Calculated properties

YIr3B2 (P6/mmm) / DFT-r2SCAN / rigidity modulus 134 GPa / Young's modulus (Y) 343 GPa